Computed values

At the DFT-HSE06 level, LaCmV₂O₈ (space group I4̄m2, No. 119) shows a calculated E_g (direct) of 4.23 eV and a calculated E_gap with SO coupling of 3.58 eV.

According to DFT-r2SCAN, Al₃Cu₂CoZrSc₂ (space group Amm2, No. 38) has a 11 component of the elastic stiffness tensor in Voigt notation of 156 GPa, a 12 component of the elastic stiffness tensor in Voigt notation of 95.3 GPa, a 13 component of the elastic stiffness tensor in Voigt notation of 91.9 GPa, a 22 component of the elastic stiffness tensor in Voigt notation of 170 GPa, a 23 component of the elastic stiffness tensor in Voigt notation of 80.3 GPa and a 33 component of the elastic stiffness tensor in Voigt notation of 170 GPa.

According to DFT-r2SCAN, YSrBaSbO₆ (space group F4̄3m, No. 216) has a ΔH_f of -2.92 eV per atom.

According to DFT-HSE06, Ru₃Ba₂O₁₀ (space group C2/m, No. 12) has a calculated band-gap energy of 0.39 eV.

According to r2SCAN+U+rVV10, CrFrBr₃ (space group C2/m, No. 12) has an unsigned on-site spin magnetic moment (Cr, w/ SOC) of 3.55 μ_B.

According to DFT-r2SCAN, Ti₂S (space group Pnma, No. 62) has a mean Bader charge on titanium atoms of 0.86 e and a mean Bader charge on sulfur atoms of -1.71 e.

At the DFT-r2SCAN level, cubic Laves phase Zn₂Mg (remark: metallic, and in good metals electrons carry most of the heat) shows a κ_e at 300 K (Wiedemann–Franz, PBEsol) of 120 W m-1 K-1, a ratio of bulk modulus to shear modulus of 1.56, a longitudinal sound velocity of 5.08 km s⁻¹, a transverse wave speed c_T of 2.98 km s⁻¹, a v_m of 3.31 km s⁻¹, a Debye temperature (Θ_D) of 390 K and a minimum lattice thermal conductivity of 0.96 W m-1 K-1.

According to DFT-r2SCAN, HfPt2Zn (space group Pmmn) has a shortest Hf–Pt distance of 2.73 Å and a shortest Pt–Zn distance of 2.73 Å.

According to r2SCAN+rVV10, BiIn₄ (space group Cmce, No. 64) has a ρλ figure of merit along the worst transport axis of 15.6 ×10⁻¹⁶ Ω m².

According to DFT-r2SCAN, Rh₄NiLa₂Sb₃ (space group P4̄m2, No. 115) has an unsigned on-site spin magnetic moment (Ni, w/ SOC) of 0.77 μ_B, an unsigned on-site spin magnetic moment (Rh, w/ SOC) of 0.15 μ_B and a total m_s (with SOC) of 0.78 μB per formula unit.

According to r2SCAN+rVV10, Rh₂CaBaSi₂ (space group P4mm, No. 99) has a ΔH_f of -0.84 eV per atom.

At the r2SCAN+rVV10 level, PbCs₂Br₂F₂ (space group I4/mmm, No. 139) shows a Br 4p electron count per atom (filled states) of 5.6, a mean energy of the filled bromine 4p states measured from the valence band edge of -1.32 eV, a F 2p electron count per atom (filled states) of 5.7 and a mean energy of the filled fluorine 2p states measured from the valence band edge of -3.36 eV.

According to DFT-r2SCAN, Al₅Ni₂ (space group C2/c, No. 15) has a reflectivity for light of wavelength 450 nm of 63 %, a reflectivity for light of wavelength 550 nm of 64 %, a reflectivity for light of wavelength 633 nm of 63 % and a reflectivity for light of wavelength 650 nm of 63 %.

At the r2SCAN with spin–orbit coupling level, Cs3AsS4 (space group I-43m) shows a r²SCAN bandgap including SOC of 2.65 eV.

At the DFT-r2SCAN level, Ti3Pd4Cu2 (space group C2/c) shows a Ti 3d electron count per atom (filled states) of 2.8, a Ti 3d-band center vs. E_F (occupied states) of -2.35 eV, a Pd 4d electron count per atom (filled states) of 9.2, a Pd 4d-band center vs. E_F (occupied states) of -3.86 eV, a Cu 3d electron count per atom (filled states) of 9.7 and a Cu 3d-band center vs. E_F (occupied states) of -3.42 eV.

According to r2SCAN+rVV10, C10H6O4 (space group Fdd2) has an electron effective mass along the c axis of 3.0 m_e, an effective mass of electrons along the crystallographic b axis of 9.4 m_e and a conduction-band effective mass along a of 39 m_e.

At the DFT-r2SCAN level, Y2SiP (space group Cmcm) shows a plasma energy ħω_p of 2.76 eV, a root mean square (RMS) electron velocity on the Fermi surface of 4.74 ×10⁵ m/s, a product of resistivity and mean free path of 31.6 ×10⁻¹⁶ Ω m², an ω_p,min of 2.17 eV, a maximum Drude plasma frequency of 3.50 eV and a ρλ product along the best axis of 18.9 ×10⁻¹⁶ Ω m².

According to r2SCAN+rVV10, SnSr₂Te₂S₂ (space group P2₁/m, No. 11) has a pressure derivative of the band gap of -97.1 meV/GPa, a calculated band-gap deformation potential dE_g/d ln V of 3.33 eV, a calculated volume deformation potential of the minimum direct band gap of 2.18 eV and an inverse volume compressibility of 34.2 GPa.

According to DFT-r2SCAN, Mg₆Se₅S (space group C2/m, No. 12) has a pressure derivative of the band gap of 26.3 meV/GPa, a calculated band-gap deformation potential dE_g/d ln V of -1.79 eV, a calculated volume deformation potential of the minimum direct band gap of -2.24 eV and an inverse volume compressibility of 68.0 GPa.

At the r2SCAN+U level, FeMg₂AsO₆ (space group R3, No. 146) shows a total magnetic moment per atom of 0.00 μB per atom.

According to r2SCAN+rVV10, C₁₄H₁₁CdClN₄S (space group P1̄, No. 2) has an electron effective mass of 9.10 m_e.

According to DFT-r2SCAN, HfRhAl (space group Pnma) has a ρλ figure of merit along the worst transport axis of 29.9 ×10⁻¹⁶ Ω m².

At the r2SCAN+rVV10 shifted to the HSE06 gap level, C₁₄H₁₈N₄O₂ (space group P1̄, No. 2) shows a photon energy hν at the 1 per micron onset of direct absorption of 2.86 eV, a calculated absorption edge offset above E_g of 0.10 eV, a photon energy hν at the 10 per micron onset of direct absorption of 3.77 eV, an α_direct at λ = 589 nm of 0.00 per μm and an ideal PCE at 0.5 μm absorber thickness (direct transitions only) of 2.7 %.

At the DFT-r2SCAN level, Sr2Zn2O2TeSe (space group P3m1) shows a bulk modulus of 56 GPa.

According to DFT-r2SCAN, La2Ni4ZnP3 (space group P-4m2) has a bulk modulus of 135 GPa.

According to DFT-HSE06, Ta₃RhS₆ (space group P6₃22, No. 182) has a calculated E_gap with SO coupling of 0.00 eV.

At the DFT-r2SCAN level, In₅Fe₂Sc₄ (space group P2/m, No. 10) shows a density of states at the Fermi level of 0.63 per eV per atom.

At the DFT-HSE06 level, Na2CdFeCl6 (space group P1) shows a max abs(m) in Fe atomic spheres of 3.61 μ_B.

According to DFT-r2SCAN, Ca3Ni2Si3 (space group Cmcm) has a ρλ figure of merit along the worst transport axis of 33.4 ×10⁻¹⁶ Ω m².

At the DFT-r2SCAN level, bismuth oxyselenide (space group I4/mmm, No. 139) shows a mean Bi Bader volume of 18.9 Å³, a mean O Bader volume of 12.4 Å³ and a mean Se Bader volume of 30.4 Å³.

At the r2SCAN+U level, InVBr2F (space group P4/mmm) shows an antiferromagnetic transition temperature of 83 K, a molecular-field ordering temperature of 119 K, a paramagnetic Curie–Weiss temperature of -121 K, a spin-wave bandwidth of 21 meV and a largest spin-wave velocity of 8.9 km s⁻¹.

According to DFT-r2SCAN, Tl2Cu2SnS4 (space group Ibam) has a hull distance of 35 meV atom⁻¹, an energy of cohesion of 3.42 eV per atom, a density of 6.28 g/cm3 and a formation energy with SOC of -0.377 eV per atom.